First-principles data

* kesterite-type Ag2ZnGeSe4, Ge-on-Zn antisite defect, at the chemical potential limit most favorable to the defect: r2SCAN with HSE06 band edges (remark: further charges may be stable) formation energy (EF = Eg/2) 0.75 eV
* γ-tellurium dioxide, Te monovacancy, at the chemical potential limit most favorable to the defect: r2SCAN with HSE06 band edges formation energy (EF = Eg/2) 2.87 eV
* chalcopyrite silver aluminum telluride, N-for-Te substitution, at the chemical potential limit most favorable to the defect: r2SCAN+rVV10 with HSE06 band edges formation energy (EF = Eg/2) 2.51 eV
* Mg2In2Se5 (#164), In-on-Se antisite defect, 2d (1/3, 2/3, z) with z = 0.4, growth limit where the defect's ΔHf is lowest: r2SCAN+rVV10 with HSE06 band edges (remark: further charges may be stable) formation energy (EF = Eg/2) 2.55 eV
* ordered Cd0.5Zn0.5Se (#122), In-for-Cd substitution, at the chemical potential limit most favorable to the defect: r2SCAN+rVV10 with HSE06 band edges formation energy (EF = Eg/2) -0.21 eV
* HgCd3Se4 (Pmn21), Co on Cd's site, site 2a at 0 0.83 0.5, in the growth that favours it most: r2SCAN+rVV10 with HSE06 band edges formation energy (EF = Eg/2) 0.16 eV
* SrTiSiO5 (#15), Ti-on-Si antisite defect, at the chemical potential limit most favorable to the defect: r2SCAN with HSE06 band edges (remark: further charges may be stable) formation energy (EF = Eg/2) 0.54 eV
* Rb2TbYO4 (#164), Y monovacancy, at the chemical potential limit most favorable to the defect: r2SCAN with HSE06 band edges formation energy (EF = Eg/2) 2.15 eV
* MgZn3Se4 (I-42m), Zn vacancy, site 4d at 0 0.5 0.25, in the growth that favours it most: r2SCAN with HSE06 band edges (remark: further charges may be stable) formation energy (EF = Eg/2) 1.36 eV
* α-AlF3 (R-3c), Cl on F's site, in the growth that favours it most: r2SCAN with HSE06 band edges formation energy (EF = Eg/2) 1.31 eV
* MgCdZn2Te4 (I-42m), Li on Mg's site, in the growth that favours it most: r2SCAN+rVV10 with HSE06 band edges formation energy (EF = Eg/2) 0.01 eV
* cubic perovskite CsCaF3 (Pm-3m), Ba on Cs's site, in the growth that favours it most: r2SCAN with HSE06 band edges (remark: further charges may be stable) formation energy (EF = Eg/2) -2.22 eV